Simulation summary

crystal  symmetry  case  theory  mean atomic volume [Å³/atom]
ordered W0.5Mo0.5Se2  P-6m2  ε_biax = +1.2% in the (0001) plane  r²SCAN+rVV10  21.1
CoNi2Si6  I4/mmm  at p = 6 GPa  DFT (PBEsol)  12.3
BaHf3O6  P4/mmm  -  DFT (PBE)  14.1
Ag2MnSi  Fm-3m  -  PET-OMat-S (machine-learned potential)  16.3
ordered Cd0.5Zn0.5Te  R-3m  -  DFT (LDA)  24.4
AlLa2O6Sc  I4/m  -  MACE-MPA-0 (machine-learned potential)  12.2
Nb2AsP  Pc  -  MACE-MPA-0 (machine-learned potential)  16.5
ordered GaSe0.5S0.5  P-6m2  -  PBE+D4  22.5